Computed values

rev-vdW-DF2 predicts that SiHF adsorbed on Rh(111) has a Bader charge on the adsorbate (net) of 0.58 e, an adsorption-induced work function shift Δφ for a surface area of 1.01 nm² per adsorbate of 0.16 eV and a largest harmonic frequency of the adsorbed species of 2081 cm-1.

HSE06 ΔSCF gives an Al atom (bonded to 4 O at 1.69 to 1.84 Å; 1.6 Å into the amorphous Al2O3 from the interface) in a stack of (001)Ge/Al2O3 structure (remark: atoms' shifts narrowly missed their lab check; one small model of the interface; the frozen core made Al's shifts 12% off in test molecules) a ΔBE(Al 2p) vs. the amorphous Al2O3 interior mean of -0.63 eV.